Computed values

NbAlN in P31m / MACE-MPA-0 (machine-learned potential) / cell volume per atom 12 A^3/atom
hexagonal diamond Si, (10-10) biaxial strain, ε = -0.5% / spline MEAM (force field) / frequency of the lowest Γ-point optical mode (negative values denote imaginary frequencies) 148.4 1/cm
Co9Zn7Sb2As6 in Fm-3m / DFT-PBE / magnetic moment 0.1 μB per atom
ReRh3 in P63/mmc / DFT-PBE / ΔE_f -0.1 eV/atom
C5SiN8 in I-4 / PET-OMat-S (machine-learned potential) / Voigt–Reuss–Hill shear modulus 215.8 GPa / Young's modulus (Voigt–Reuss–Hill average) 535.8 GPa / C11 513.3 GPa / C12 208.8 GPa / C13 274.1 GPa / C33 595.6 GPa
Hf2TiCN2 in P-3m1 / SevenNet-0 (machine-learned potential) (remark: without LO-TO splitting) / ω_max(Γ) 601 1/cm
Mg5S2Se2Te in I-4m2, no. 119 / mBJ / electron effective mass m* 0.30 m_e
BiInS3 in R3c, no. 161 / PBEsol+D3 / cell volume per atom 24 A^3/atom
Sc2BN3 in P-3m1, no. 164 / DFT-PBE (remark: without LO-TO splitting) / ω_max(Γ) 733 1/cm
PtCoNi2 in R3m, no. 160 / EAM (force field) / cell volume per atom 12 A^3/atom
In5AlAs6 in P-4m2, no. 115, in the unit cell of In5AlP6 / DFT-PBEsol / calculated minimum direct band gap 0.491 eV
Zn5S2SeTe2 in C222, no. 21 / Stillinger-Weber (force field) / incompressibility 82 GPa
CaMgCuS3 in P-6, no. 174, under uniaxial strain of +1% in the [0001] direction / DFT-PBE / calculated band gap 0.0 eV
Fe2Si3 in P-4c2, -0.75% uniaxial strain along [100] / PET-OMAD-S (machine-learned potential) / cell volume per atom 12 A^3/atom
ScAlO3 in R3c, no. 161 / RPBE (remark: doubtful) / electron effective mass m* 2.73 m_e
Na2HCl in R-3m, no. 166 / r2SCAN+D3(BJ) / calculated band gap 4.5 eV